Calculations on Be on Ga's site next to Fe on Ga's site in wurtzite GaN (P63mc) (charge -1, spin 5/2, about C1 symmetry, nucleus: N with 3 Ga at 1.94 to 1.95 Å and 1 Fe at 1.98 Å, 1.98 Å from the atom with the most spin) with r2SCAN on HSE06 geometries yield a ¹⁴N NQCC of -0.78 MHz and a Voronoi spin population of the atom of 0.179 electrons. With r2SCAN meta-GGA, we obtain for a Ga atom (neighbours O at 1.86, 1.88, 1.88 and 1.94 Å; nearest metal Ga at 3.04 Å; 3.99 Å from the defect) at an O vacancy with one H 3.6 Å away (charge 0; as H on metal; the missing O was bonded to 1 Ga and 3 Zn; the metals nearest to the vacant site are Zn at 1.4 Å, Ga at 1.8 Å, Ga at 3.2 Å, Zn at 3.4 Å and Ga at 3.6 Å) in amorphous indium gallium zinc oxide with an atomic ratio of In:Ga:Zn = 1:3:2 (remark: a learned potential made the glass; this form is never the stable one in HSE06) a s-channel spin population in the atom's projector augmented-wave sphere of 0.003 electrons, a p spin population ρp inside the atom's PAW sphere of 0.002 electrons and a d-orbital spin population in the atom's PAW sphere of 0.000 electrons. Calculations on a Ga atom (bonded to 4 O; 3.33 Å from the defect) at interstitial H (charge +1; as a hydroxyl; nearest metals In at 2.5 Å, In at 2.5 Å, In at 2.6 Å, In at 3.1 Å and Ga at 3.3 Å) in amorphous indium gallium zinc oxide with an atomic ratio of In:Ga:Zn = 3:2:1 with r2SCAN meta-GGA (remark: not checked against measurements; a learned potential made the glass; without the cell's charged background, about 0.2 eV higher per unit of positive charge; with the core hole its sign may differ) yield an initial-state Ga 1s core-level binding energy shift relative to the Ga average in the defect-free film of 0.00 eV and an initial-state gallium 1s core-electron binding energy minus that of the same atom without the defect of 0.04 eV. With HSE06-D3(BJ)//r2SCAN+rVV10, we obtain for the etch step (*O)3Si(CH3) + HF(g) + H2O(g) → (*O)2SiF(CH3) + *OH + H2O(g) (HF breaking the Si-O back bond, with H2O as the proton's relay) on α-cristobalite SiO2(101) with 4.9 Si-CH3 per 100 Å² (1.63 nm² supercell) a calculated pre-reaction bandgap of the thin slab with surface states of 7.36 eV, a slab valence band maximum (VBM) including surface states, relative to vacuum, before reaction of -8.14 eV, a vacuum-referenced lowest unoccupied eigenvalue of the slab prior to the step of -0.78 eV, a calculated Eg (thin slab with surface states, after the step, any gaseous product desorbed) of 7.27 eV, a highest occupied energy level of the slab relative to vacuum after the reaction step and removal of any gaseous product of -8.00 eV and a position of the slab's lowest empty electronic level after the step and loss of any gaseous product (vacuum level set to zero) of -0.73 eV. With r2SCAN meta-GGA, we obtain for a Si dangling-bond defect with one Si-O and two Si-Si back bonds near the interface between the HfO2/SiO2 gate dielectric and Si(001) (model 2) (0.5 Å into the Si from interface 1, the upper (001) face of Si against SiO2, total charge 0, reaction: Si• + HCl → Si-Cl + H) (remark: one path at one site in one model; only H's modes are counted, with one too many at the saddle; not checked against measurements) a ΔE_ZPE‡ (forward, H) of -0.150 eV, a zero-point correction to the forward migration or reaction barrier for ²H of -0.106 eV, a ΔE_ZPE,rev (H) of 0.015 eV, a zero-point energy correction to the reverse barrier for deuterium of 0.011 eV, a ΔZPE of reaction for H of -0.166 eV and a ZPE correction to ΔE_rxn with D in place of H of -0.117 eV. With r2SCAN+rVV10, we obtain for a surface Si atom (bonded to 2 H and 2 Si; 0.1 Å above the adsorbate-free surface's top heavy atom) beside adsorbed atomic H on Si(100)-(2×1), with one H on each dimer atom (coverage 0.85 per nm²) (remark: a bond of the surface opens) a minimum Si–H bond length of 1.49 Å, a d_max(Si–H) of 1.50 Å and an interatomic distance between bonded Si atoms of 2.35 Å. Calculations on an O atom (bonded to 3 Ga; 3.78 Å from the defect) at interstitial H (charge +1; as a hydroxyl; nearest metals Ga at 2.4 Å, Ga at 2.5 Å, Ga at 2.6 Å, Ga at 3.0 Å and Ga at 3.4 Å) in amorphous In-Ga mixed oxide with a molar In-to-Ga ratio of 1:5 with r2SCAN meta-GGA (remark: not checked against measurements; a learned potential made the glass; without the cell's charged background, about 0.2 eV higher per unit of positive charge; with the core hole its sign may differ) yield an initial-state O 1s core-level binding energy shift relative to the O average in the defect-free film of 0.48 eV and an initial-state oxygen 1s core-electron binding energy minus that of the same atom without the defect of 0.15 eV. With r2SCAN meta-GGA, we obtain for a Mn_Nb center in NbN (niobium nitride) (P-6m2, No. 187) (remark: not checked against measurements) a Mn impurity formation energy, referenced to bulk Mn and bulk Nb of 2.09 eV. Calculations on the wet-etch step cleaving the Si-H bond of SiH(GeH3)2-H (SiGe cluster model) with HF2⁻ and NH4⁺ in water (with 3 extra water molecules treated explicitly, 1 mol L⁻¹ preassembled etchant, via an associative pathway) with PBE0-D3(BJ)/SMD//B3LYP-D4 (remark: this method missed its lab check; the change with temperature is unreliable) yield a log10(k_Eyring/s⁻¹) per bond at 80 °C with 1 mol/L pre-associated etchant of -0.5. With rev-vdW-DF2, we obtain for MoF6 adsorbed on Si-terminated Mo3Si(110) precovered with 17.7 Mo per nm² (1.35 nm² cell) (remark: this method missed its lab check on clean surfaces; it may split as it lands; it binds differently on the clean surface) an adsorption energy relative to that on the clean surface (positive = destabilized) of -3.58 eV. Calculations on interstitial Cr diffusion in TiSi (titanium monosilicide) (Pnma, No. 62) (a > c > b) with PBEsol on r2SCAN geometries (remark: not checked against measurements) yield a migration energy along [010] of 0.78 eV, an Em (3D) of 1.20 eV and a solution energy at the highest saddle point, relative to bulk Cr of 4.69 eV. Calculations on a Br atom (bonded to Cu of the surface) of reacted HBr (split into Br (on Cu) and H (on O)) on Cu2O(111) (clean surface) (areal coverage of 0.81 per square nanometer) with PBEsol ΔSCF on r2SCAN+rVV10 geometries (remark: its lab check passed, but had no case like this; another termination may be more stable; the surface is metastable, as it has a lower form; includes a rearrangement of the slab; other products may be lower) yield a Br 3d5/2 binding energy (referenced to the vacuum level of the adsorbate-free surface, calibrated to one measured line) of 73.63 eV. With ωB97M(2) with measured sublimation enthalpies, we obtain for the reaction NiCp(NO)(g) + 22/5 O2(g) → Ni(s) + 4 CO2(g) + CO(g) + 17/10 H2(g) + 1/2 N2(g) + 4/5 H2O(g) (remark: the same calculation in ωB97M-V missed its lab check) a reaction enthalpy at 298 K of -20.20 eV. With DD-r2SCAN, we obtain for Cr on Si's site in Si2N2O (Cmc21) (net spin 3 μB at charge -3 and 4 μB at charge -4) (remark: one charge is never the lowest (negative U); the same atoms are lower as another defect; the spin is unsure; an unsure charge correction; such values missed their lab check) an E_rel (q = -3, from the q = -4 geometry) of 0.87 eV, a Huang–Rhys factor S for relaxation in charge state -3 from the geometry of charge state -4 of 15, an effective mode energy in charge state -3, one-dimensional -3/-4 configuration coordinate of 47 meV, an E_rel (q = -4, from the q = -3 geometry) of 0.84 eV, a Huang–Rhys factor S for relaxation in charge state -4 from the geometry of charge state -3 of 15 and an effective mode energy in charge state -4, one-dimensional -3/-4 configuration coordinate of 45 meV. Calculations on the reaction Ti(NH3)* + 4 F* → Ti vacancy + TiF4(NH3)(g) at a top Ti atom (originally bonded to 4 O and 2 F) on fluorinated anatase TiO2(101) carrying 10.3 F/nm² (surface unit cell of 1.16 nm²) with rev-vdW-DF2//r2SCAN+rVV10 (remark: not checked against measurements) yield an energy required for desorption of the etch product of 2.77 eV. With r2SCAN+rVV10, we obtain for polar orthorhombic ZrO2 (space group 29) with cation-site Ba at 6.25% and compensating O vacancies on 3.12% of the O sublattice (0% biaxial strain relative to the polar phase's (001) plane, lowest-energy orientation for this phase, one Zr30Ba2O62 SQS cell) an average QTAIM atomic charge of Ba of 1.54 e, an average QTAIM atomic charge of Zr of 2.68 e and an average QTAIM atomic charge of O of -1.34 e. Calculations on an In atom (bonded to 5 O; to 6 O without the defect; 2.68 Å from the defect) at interstitial H (charge -1; as H on metal; nearest metals In at 1.8 Å, Zn at 2.2 Å, Zn at 2.5 Å, In at 2.7 Å and In at 3.0 Å) in amorphous In-Zn oxide (In:Zn = 2:1) with HSE06 on r2SCAN geometries (remark: such values missed their lab check, which had only other elements; a learned potential made the glass; usually not the lowest form at this charge; includes a lasting rearrangement of the glass) yield a ¹¹⁵In quadrupole coupling C_Q (eQV_zz/h) of -174 MHz. Calculations on a Zn atom (neighbours O at 1.98, 1.98 and 2.05 Å; H at 1.74 Å; nearest metal Zn at 2.89 Å; 1.74 Å from the defect) at an O vacancy holding one H (charge -1; as H on metal; the missing O was bonded to 1 In and 3 Zn; nearest metals Zn at 1.9 Å, Zn at 2.0 Å, Zn at 2.1 Å, In at 2.6 Å and Zn at 3.1 Å) in amorphous In-Zn mixed oxide with a molar In-to-Zn ratio of 1:5 with HSE06 on r2SCAN geometries (remark: such values missed their lab check; a learned potential made the glass; metals trap two of the electrons, and in HSE06 such forms are almost never as stable as charge +1; the sign means little, as η is near 1) yield a ⁶⁷Zn quadrupole coupling C_Q (eQV_zz/h) of -11.7 MHz and an electric-field-gradient (EFG) asymmetry η of 0.93. Calculations on SiBrCl2(ads) → SiBrCl(ads) + Cl(ads) on tetragonal MoSi2(110) (Mo/Si termination) with optB88-vdW//rev-vdW-DF2 (remark: not checked against measurements) yield a reaction energy with each species adsorbed separately of -0.11 eV. Calculations on the reactant complex of the gas-phase oxidative addition PtCl2(CO) + PH3 → PtH(PH2)Cl2(CO) (singlet) with ωB97X-D3(BJ) yield a relative entropy at 298 K and 1 bar (vs. separated reactants) of -157.6 J/(mol K), a Cl–P distance for the extra bond between the two reactants of 2.92 Å, a Mayer bond order (MBO) of the additional Cl–P bond linking the reactants of 0.12 and a Hirshfeld charge of the first reactant fragment of -0.28 e. Calculations on the band of the antisymmetric Sn-O stretch of O bonded to Mo and three Sn (mixed with the Sn-O stretch of O bonded to Mo and Sn; the lower in wavenumber of 2 such; one mode per cell) at the reacting site after the step MoO2Cl2 → MoO2Cl* + Cl* on bare rutile SnO2(110) (1.3 nm² cell) with r2SCAN+rVV10 (remark: the product may have lower forms) yield an average length of the stretching bonds of 2.107 Å, a bond-parallel Cartesian force constant k∥ between the two bonded atoms of 5.8 eV/Å² and a contribution of the assigned motion to the band of 73 %. Calculations on an O atom (bonded to 1 Ti at 1.87 Å and 2 Zr at 2.12 to 2.22 Å; 2.8 Å from the defect's centre; 1.9 Å into the amorphous ZrO2 from the electrode's outer plane) at F on O's site (1.9 Å into the amorphous ZrO2 from the electrode's outer plane) in a stack of TiN(001)/a-ZrO2/TiN(001) stack with 5.2 extra O atoms per nm² with LAK ΔSCF on r2SCAN geometries (remark: atoms' shifts narrowly missed their lab check; one small model of the interface) yield a change in the same atom's O 1s binding energy on introducing the defect of 0.15 eV. With r2SCAN + T-matrix and Boltzmann transport, we obtain for a Zn_i center in BN (boron nitride) (F-43m, No. 216) (charge q = 0, n_def = 1×10²⁰ cm⁻³) (remark: this method missed its lab check) a mean defect scattering rate of 3 THz phonons of 3.7 ns⁻¹, a mean defect scattering rate of 4 THz phonons of 20 ns⁻¹, a mean defect scattering rate of 6 THz phonons of 690 ns⁻¹, a mean defect scattering rate of 8 THz phonons of 370 ns⁻¹, a mean defect scattering rate of 12 THz phonons of 210 ns⁻¹ and a mean defect scattering rate of 16 THz phonons of 220 ns⁻¹. With r2SCAN+rVV10, we obtain for the reaction O-H* + Si2Cl6 → O-Si(SiCl3)Cl2* + HCl (first ligand exchange; SiCl3 = trichlorosilyl) on chlorinated α-Al2O3(0001), with 5.1 terminal Cl and 5.1 bridging OH per nm² (1.37 nm² cell) (remark: this method missed its lab check on barriers) an E(TS) − E(adsorbed reactants) of 3.01 eV, a ΔETS (vs. separated reactants) of 2.70 eV, a reverse barrier from the adsorbed products of 0.74 eV and an overall barrier height including desorption, max(Ej − Ei) over all states i and later states j of 3.01 eV. Calculations on the Si_Hf–F_O pair in hafnon (hafnium silicate) (charge +1, atom: F with 1 Si at 1.65 Å and 1 Hf at 2.44 Å, part of the defect) with r2SCAN meta-GGA yield a QTAIM atomic charge of F in the ground state of -0.85 e. Calculations on a single Co adatom at an A step (with a square microfacet) of Re(0001) with transition-state theory on r2SCAN+rVV10 (remark: this method missed its lab check on barriers; functionals disagree on its spin) yield an on-terrace surface-diffusion hopping rate per path at 25 °C of 1.3e+08 s⁻¹, an on-terrace surface-diffusion hopping rate per path at 100 °C of 9.6e+08 s⁻¹, an on-terrace surface-diffusion hopping rate per path at 250 °C of 9.7e+09 s⁻¹ and an on-terrace surface-diffusion hopping rate per path at 400 °C of 3.5e+10 s⁻¹. Calculations on an F atom (bonded to Ti, and to Ru of the surface; F-Ti 1.91 Å, F-surface Ru 2.13 Å) of intact adsorbed TiF4 on bare Ru(0001) surface (areal coverage of 0.99 per square nanometer) with r2SCAN on r2SCAN+rVV10 geometries yield an atoms-in-molecules (AIM) charge on F in the ground state of -0.67 e, a Bader charge on F in the core-hole state, including the charge of the hole of -0.03 e and a change in adsorbate Bader electron population from the ground state to the core-hole state (overestimates electron transfer) of 0.54. With HSE06 on r2SCAN geometries, we obtain for a Zn atom (bonded to 4 O; 3.95 Å from the defect) at an O vacancy with one H 4.0 Å away (charge -1; as H on metal; the missing O was bonded to 2 In and 1 Ga; the metals nearest to the vacant site are Zn at 1.7 Å, In at 2.0 Å, In at 2.5 Å, Zn at 3.0 Å and Ga at 3.5 Å) in amorphous InGaZnO4 (cooled at 270 K/ps) (remark: such values missed their lab check; a learned potential made the glass; it may ionize in a larger cell; metals trap two of the electrons, and in HSE06 such forms are almost never as stable as charge +1) a ⁶⁷Zn quadrupole coupling C_Q (eQV_zz/h) of 28.2 MHz. Calculations on a Zn atom (with a share of the trapped electrons; neighbours O at 1.92 and 1.94 Å; nearest metal In at 2.69 Å; 1.75 Å from the defect) at an O vacancy (charge 0; the missing O was bonded to 1 In and 3 Zn; nearest metals Zn at 1.7 Å, In at 2.4 Å, Zn at 2.4 Å, Zn at 2.7 Å and Zn at 3.0 Å) in amorphous In-Zn mixed oxide with a molar In-to-Zn ratio of 1:2 with r2SCAN meta-GGA (remark: not checked against measurements; a learned potential made the glass; with the core hole its sign may differ) yield an initial-state Zn 1s core-level binding energy shift relative to the Zn average in the defect-free film of 1.06 eV and an initial-state zinc 1s core-electron binding energy minus that of the same atom without the defect of 0.98 eV. With RPBE//rev-vdW-DF2, we obtain for the reaction TiCpCl3* → TiCl3* + (Cp)* on Si-terminated C54-TiSi2(111) precovered with 17.6 Ti per nm² (1.36 nm² surface supercell) (remark: DFT didn't follow the whole path; it binds differently on the clean surface) a difference in gas-referenced transition-state energy between the covered and clean surfaces (covered − clean) of -3.83 eV. Calculations on gaseous InH2(AsH3) (name: (arsine)dihydridoindium) with binary-encounter-Bethe (BEB) theory on G0W0 levels//ωB97X-D3(BJ) (remark: not checked against measurements) yield a position of the maximum in the electron ionisation cross-section of 60 eV. With r2SCAN+rVV10, we obtain for the band of the torsion of SH bonded to Zn (mixed with the torsion of SH2 bonded to Zn; one mode per cell) at the reacting site before the step S-H* + MoO2Cl2 → S-MoO2Cl* + HCl on zinc-blende ZnS(110), with one H2S for each top Zn, a third of them split into SH and H (1.2 nm² cell) (remark: not checked against measurements; less sure, as it couples to atoms that were held) an IR intensity per cell with the field normal to the surface of 0.0 km/mol.